A metal with a share of the trapped electrons at an O vacancy (charge 0) in a-InGaZnO (In:Ga:Zn = 3:2:1) was studied in HSE06 on r2SCAN geometries (remark: such values missed their lab check; a learned potential made the glass; some sites aren't minima in HSE06; some sites include a lasting rearrangement of the glass), where its gallium-71 quadrupolar coupling magnitude C_Q averaged across 19 sites where the atom is gallium equals 19.1 MHz, its smallest magnitude of the ⁷¹Ga quadrupole coupling constant C_Q over 19 sites where the metal is Ga equals 13.0 MHz, its ⁷¹Ga QCC magnitude (C_Q), max. of 19 sites where the metal is Ga equals 31.3 MHz and its standard deviation (1σ) of the magnitude of the ⁷¹Ga quadrupolar coupling constant C_Q over 19 sites where that atom is Ga equals 4.5 MHz.
Within HSE06 on r2SCAN geometries, a metal with a share of the trapped electrons at interstitial H (charge -1; with two electrons trapped on metals) in amorphous ternary oxide containing gallium and zinc in a mole ratio of 1 to 2 (remark: such values missed their lab check; a learned potential made the glass; some sites may ionize in a larger cell; some sites aren't minima in HSE06; most sites include a lasting rearrangement of the glass; most sites are probably less stable than at charge +1) is found to have a gallium-71 quadrupolar coupling magnitude C_Q averaged across 18 sites where the atom is gallium of 22.7 MHz, a smallest magnitude of the ⁷¹Ga quadrupole coupling constant C_Q over 18 sites where the metal is Ga of 13.1 MHz, a ⁷¹Ga QCC magnitude (C_Q), max. of 18 sites where the metal is Ga of 32.6 MHz and a standard deviation (1σ) of the magnitude of the ⁷¹Ga quadrupolar coupling constant C_Q over 18 sites where that atom is Ga of 4.9 MHz.
Within DFT (r2SCAN), the nearest metal to an H on metal at an O vacancy holding one H (charge -1; with two electrons trapped on metals) in a-InGaZnO (In:Ga:Zn = 1:3:2) (remark: such values missed their lab check; a learned potential made the glass; some sites may ionize in a larger cell; some sites include a lasting rearrangement of the glass; most sites are probably less stable than at charge +1) is found to have a gallium-71 quadrupolar coupling magnitude C_Q averaged across 15 sites where the atom is gallium of 19.8 MHz, a smallest magnitude of the ⁷¹Ga quadrupole coupling constant C_Q over 15 sites where the metal is Ga of 8.8 MHz, a ⁷¹Ga QCC magnitude (C_Q), max. of 15 sites where the metal is Ga of 31.9 MHz, a standard deviation (1σ) of the magnitude of the ⁷¹Ga quadrupolar coupling constant C_Q over 15 sites where that atom is Ga of 7.5 MHz, a mean absolute ⁷¹Ga quadrupolar coupling constant C_Q for the 11 GaO_3H_1 sites of 21.5 MHz and a mean absolute ⁷¹Ga quadrupolar coupling constant C_Q for the 4 GaO_4H_1 sites of 15.0 MHz.